DFT results

PW91 gives intermetallic PdCo3 (space group P4/mmm) a net magnetization of 1.34 μ_B/atom.
DFT (PBEsol) predicts that intermetallic YFe3GaBi (space group P-6m2) has a net magnetization of 0.00 μ_B/atom.
DFT (PBEsol) predicts that CoNi2RuSi4 (space group Pm) (at 6 GPa) has a net magnetization of 0.03 μ_B/atom.
DFT (PBEsol) predicts that full-Heusler MnNi2Sn has a net magnetization of 0.99 μ_B/atom. Experiment gives it a saturation moment per atom of 1.02 μB.